First-principles data

Calculations on Fe substituting for Ru in SrRu2GeAs (I4mm) (1 in 10) with hybrid DFT (HSE06) yield a ΔE_sub of 2.3 eV.
With DFT-PBEsol, we obtain for Mn₂CoAl₂B₂ (Cmmm) a mean atomic volume of 10 Å³/atom.
Calculations on BaAuFeF₆ (C2) with hybrid DFT (HSE06) (remark: doubtful: two programs disagree under PBEsol) yield a theoretical bandgap of 2.9 eV.
With DFT (r2SCAN), we obtain for a sheet of Zr3Se4Te2 (C2/m) (1 layer) a theoretical E_g (direct) of 0.442 eV.
With DFT (r2SCAN), we obtain for SrAuP (P6̄m2) a lattice parameter a of 4.335 Å, a cell parameter along the c axis of 12.80 Å, a crystallographic density D_x of 7.547 g/cm3, a mean nearest-neighbour distance of 2.759 Å and a minimum distance between any two atoms of 2.503 Å.
With DFT (LDA), we obtain for the (110) face of Sc₄PS₄ (I4/m) (11.5 Å thick layer) a density of states N(E) averaged over approximately E_F ± 0.2 eV of 0.276 states/eV per atom.
With MACE-MPA-0 (machine-learned potential), we obtain for Si incorporated on the Ga sublattice in In₂GaP₃ (Pmn2₁) (site fraction 1/4) a ΔE_sub of 0.9 eV.
Calculations on BaCoTaO₅ (C2/c) with PBEsol+DMFT yield a maximum dynamically screened moment of a d shell in the paramagnetic state of 3.691 μ_B and a largest unscreened (instantaneous) d-shell local moment of 3.728 μ_B.
With optPBE-vdW, we obtain for the (100) surface of SrZnO2 (Pna21) (9.4 Å film) an electron affinity (EA) of 2.1 eV.
Calculations on Ta2Mo2C3 (C2/m) with r2SCAN+SOC yield a formation energy of -0.5 eV atom⁻¹.
Calculations on the (010) face of Ti₃MoC₄ (C2/m) (7.6 Å thick layer) with hybrid DFT (HSE06) (remark: doubtful: it includes the strain energy of another functional's geometry) yield a γ_surf of 3.6 J/m².
Calculations on the (101̄0) face of Hf₆GaSb₂ (P6̄2m) (6.5 Å thick layer) with hybrid DFT (HSE06) yield a density of states N(E) averaged over approximately E_F ± 0.2 eV of 0.576 states/eV per atom.